Simulation summary

[TM] ZrAgZn₂ [Fm3̄m, No. 225], substitutional magnesium on the zinc site, on 1 of 16 sublattice sites (remark: doubtful: it includes the strain energy of another functional's geometry): energy of substitution = 0.6 eV
[mBEEF] Sr₂PtNSb [P4/mmm, No. 123], substitutional yttrium on the strontium site, on 1 of 12 sublattice sites (remark: doubtful: it includes the strain energy of another functional's geometry): energy of substitution = 0.0 eV
[SevenNet-l3i5 (machine-learned potential)] Chevrel phase CeMo₆S₈, substitutional chromium on the molybdenum site, on 1 of 12 sublattice sites: energy of substitution = 0.3 eV
[PET-MAD-S 1.6 (machine-learned potential)] Zr₅Pt₃ [P6₃/mcm, No. 193], substitutional niobium on the zirconium site (8-fold site), on 1 of 20 sublattice sites: energy of substitution = 0.2 eV